First-principles data

RbYbH3 in #221 was studied in DFT (PBE), where its mean atomic volume equals 18.4 Å3/atom. Within r2SCAN+rVV10, BaCd2P2 in #164 is found to have a mean atomic volume of 25.4 Å3/atom.